Within PET-OMAD-S (machine-learned potential), ordered ZrTe₀.₅Se₀.₅ (P2₁/c) (m/n superlattice, m = 2, n = 2) is found to have a bulk elastic modulus of 98 GPa.
W₂IrRh (Pmma) (m/n superlattice, m = 1, n = 1) was studied in WC, where its DOS within ~0.4 eV of E_F equals 0.704 states/eV per atom.
hafnium germanate (I4₁/amd) was studied in r2SCAN, where its computed band gap E_g equals 4.96 eV.
Within LDA, ordered Hf₀.₅Ti₀.₅Ag (P2₁/m) (m/n superlattice, m = 2, n = 2) (remark: doubtful: it includes the strain energy of another functional's geometry) is found to have a ΔH_f of -0.05 eV per atom.